Simulation summary

| Compound | Symmetry | System | Functional | Remark | Result |
|---|---|---|---|---|---|
| Sb(SeO3)F | P21/m, monoclinic | holes | HSE06 + spin-orbit coupling | - | Seebeck coefficient S at T = 900 K and doping concentration 1e+18 cm⁻³ 795 μV K⁻¹; Seebeck coefficient S at T = 900 K and doping concentration 1e+19 cm⁻³ 596 μV K⁻¹; Seebeck coefficient S at T = 900 K and doping concentration 1e+20 cm⁻³ 399 μV K⁻¹; Seebeck coefficient S at T = 900 K and doping concentration 1e+21 cm⁻³ 206 μV K⁻¹ |
| Hf3SnO8 | P2, monoclinic | n-type conduction | r2SCAN + spin-orbit coupling | - | Seebeck coefficient S at T = 900 K and doping concentration 1e+18 cm⁻³ -671 μV K⁻¹; Seebeck coefficient S at T = 900 K and doping concentration 1e+19 cm⁻³ -473 μV K⁻¹; Seebeck coefficient S at T = 900 K and doping concentration 1e+20 cm⁻³ -280 μV K⁻¹; Seebeck coefficient S at T = 900 K and doping concentration 1e+21 cm⁻³ -120 μV K⁻¹ |
| Pd2In2O7 | Fd-3m, cubic | n-type conduction | HSE06 + spin-orbit coupling | - | Seebeck coefficient S at T = 900 K and doping concentration 1e+18 cm⁻³ -867 μV K⁻¹; Seebeck coefficient S at T = 900 K and doping concentration 1e+19 cm⁻³ -668 μV K⁻¹; Seebeck coefficient S at T = 900 K and doping concentration 1e+20 cm⁻³ -470 μV K⁻¹; Seebeck coefficient S at T = 900 K and doping concentration 1e+21 cm⁻³ -273 μV K⁻¹ |
| BaSc2F8 | C2/m | holes | r2SCAN + spin-orbit coupling | The holes are so heavy that they may hop rather than move in bands, which the calculation assumes | Seebeck coefficient S at T = 900 K and doping concentration 1e+18 cm⁻³ 846 μV K⁻¹; Seebeck coefficient S at T = 900 K and doping concentration 1e+19 cm⁻³ 648 μV K⁻¹; Seebeck coefficient S at T = 900 K and doping concentration 1e+20 cm⁻³ 449 μV K⁻¹; Seebeck coefficient S at T = 900 K and doping concentration 1e+21 cm⁻³ 247 μV K⁻¹ |
| spinel CuInSnS4 | Imma, orthorhombic | holes | HSE06 + spin-orbit coupling | - | Seebeck coefficient S at T = 900 K and doping concentration 1e+18 cm⁻³ 776 μV K⁻¹; Seebeck coefficient S at T = 900 K and doping concentration 1e+19 cm⁻³ 605 μV K⁻¹; Seebeck coefficient S at T = 900 K and doping concentration 1e+20 cm⁻³ 407 μV K⁻¹; Seebeck coefficient S at T = 900 K and doping concentration 1e+21 cm⁻³ 208 μV K⁻¹ |
| Sr2CaSnSe4 | P2/m, monoclinic | holes | r2SCAN + spin-orbit coupling | - | Seebeck coefficient S at T = 900 K and doping concentration 1e+18 cm⁻³ 706 μV K⁻¹; Seebeck coefficient S at T = 900 K and doping concentration 1e+19 cm⁻³ 509 μV K⁻¹; Seebeck coefficient S at T = 900 K and doping concentration 1e+20 cm⁻³ 316 μV K⁻¹; Seebeck coefficient S at T = 900 K and doping concentration 1e+21 cm⁻³ 147 μV K⁻¹ |
| K2(HCO3)F·H2O | P21/m | holes | HSE06 + spin-orbit coupling | The holes are so heavy that they may hop rather than move in bands, which the calculation assumes | Seebeck coefficient S at T = 900 K and doping concentration 1e+18 cm⁻³ 828 μV K⁻¹; Seebeck coefficient S at T = 900 K and doping concentration 1e+19 cm⁻³ 630 μV K⁻¹; Seebeck coefficient S at T = 900 K and doping concentration 1e+20 cm⁻³ 431 μV K⁻¹; Seebeck coefficient S at T = 900 K and doping concentration 1e+21 cm⁻³ 227 μV K⁻¹ |
| CdC2H3PO3·H2O | Pmn21, orthorhombic | holes | r2SCAN + spin-orbit coupling | - | Seebeck coefficient S at T = 900 K and doping concentration 1e+18 cm⁻³ 778 μV K⁻¹; Seebeck coefficient S at T = 900 K and doping concentration 1e+19 cm⁻³ 579 μV K⁻¹; Seebeck coefficient S at T = 900 K and doping concentration 1e+20 cm⁻³ 382 μV K⁻¹; Seebeck coefficient S at T = 900 K and doping concentration 1e+21 cm⁻³ 193 μV K⁻¹ |
| Sc2S3 (scandium(III) sulfide) | C2/m, monoclinic | n-type conduction | r2SCAN + spin-orbit coupling | - | Seebeck coefficient S at T = 900 K and doping concentration 1e+18 cm⁻³ -665 μV K⁻¹; Seebeck coefficient S at T = 900 K and doping concentration 1e+19 cm⁻³ -470 μV K⁻¹; Seebeck coefficient S at T = 900 K and doping concentration 1e+20 cm⁻³ -275 μV K⁻¹; Seebeck coefficient S at T = 900 K and doping concentration 1e+21 cm⁻³ -103 μV K⁻¹ |
| Li4(BH4)(NH2)3 | I213, cubic | holes | r2SCAN + spin-orbit coupling | The holes are so heavy that they may hop rather than move in bands, which the calculation assumes | Seebeck coefficient S at T = 900 K and doping concentration 1e+18 cm⁻³ 857 μV K⁻¹; Seebeck coefficient S at T = 900 K and doping concentration 1e+19 cm⁻³ 658 μV K⁻¹; Seebeck coefficient S at T = 900 K and doping concentration 1e+20 cm⁻³ 460 μV K⁻¹; Seebeck coefficient S at T = 900 K and doping concentration 1e+21 cm⁻³ 262 μV K⁻¹ |
| AgAlSnTe4 | I-4, tetragonal | holes | r2SCAN + spin-orbit coupling | The undoped crystal's own electrons and holes change the coefficient by 10 μV/K or more up to 10¹⁹ per cm³ at 900 K, and the second set's often at heavier doping and lower temperature too. Those values hang on the gap, and on giving electrons and holes the same relaxation time. r2SCAN usually makes a gap too narrow. HSE06 gives these bands a gap of 0.96 eV | Seebeck coefficient S at T = 900 K and doping concentration 1e+18 cm⁻³ 130 μV K⁻¹; Seebeck coefficient S at T = 900 K and doping concentration 1e+19 cm⁻³ 400 μV K⁻¹; Seebeck coefficient S at T = 900 K and doping concentration 1e+20 cm⁻³ 253 μV K⁻¹; Seebeck coefficient S at T = 900 K and doping concentration 1e+21 cm⁻³ 122 μV K⁻¹ |
| In2GeS | I-42d, tetragonal | holes | HSE06 + spin-orbit coupling | - | Seebeck coefficient S at T = 900 K and doping concentration 1e+18 cm⁻³ -68 μV K⁻¹; Seebeck coefficient S at T = 900 K and doping concentration 1e+19 cm⁻³ 547 μV K⁻¹; Seebeck coefficient S at T = 900 K and doping concentration 1e+20 cm⁻³ 386 μV K⁻¹; Seebeck coefficient S at T = 900 K and doping concentration 1e+21 cm⁻³ 194 μV K⁻¹ |
| LiBiO2 | Ibam, orthorhombic | holes | HSE06 + spin-orbit coupling | - | Seebeck coefficient S at T = 900 K and doping concentration 1e+18 cm⁻³ 712 μV K⁻¹; Seebeck coefficient S at T = 900 K and doping concentration 1e+19 cm⁻³ 514 μV K⁻¹; Seebeck coefficient S at T = 900 K and doping concentration 1e+20 cm⁻³ 316 μV K⁻¹; Seebeck coefficient S at T = 900 K and doping concentration 1e+21 cm⁻³ 131 μV K⁻¹ |
| RbLaO2 | R-3m, rhombohedral | n-type conduction | HSE06 + spin-orbit coupling | - | Seebeck coefficient S at T = 900 K and doping concentration 1e+18 cm⁻³ -688 μV K⁻¹; Seebeck coefficient S at T = 900 K and doping concentration 1e+19 cm⁻³ -490 μV K⁻¹; Seebeck coefficient S at T = 900 K and doping concentration 1e+20 cm⁻³ -295 μV K⁻¹; Seebeck coefficient S at T = 900 K and doping concentration 1e+21 cm⁻³ -127 μV K⁻¹ |
| Ag2B2Se3S | C2, monoclinic | n-type conduction | HSE06 + spin-orbit coupling | - | Seebeck coefficient S at T = 900 K and doping concentration 1e+18 cm⁻³ -506 μV K⁻¹; Seebeck coefficient S at T = 900 K and doping concentration 1e+19 cm⁻³ -312 μV K⁻¹; Seebeck coefficient S at T = 900 K and doping concentration 1e+20 cm⁻³ -150 μV K⁻¹ |
| beta-yttrium fluorosulfide | - | n-type conduction | HSE06 + spin-orbit coupling | - | Seebeck coefficient S at T = 900 K and doping concentration 1e+18 cm⁻³ -706 μV K⁻¹; Seebeck coefficient S at T = 900 K and doping concentration 1e+19 cm⁻³ -508 μV K⁻¹; Seebeck coefficient S at T = 900 K and doping concentration 1e+20 cm⁻³ -312 μV K⁻¹; Seebeck coefficient S at T = 900 K and doping concentration 1e+21 cm⁻³ -137 μV K⁻¹ |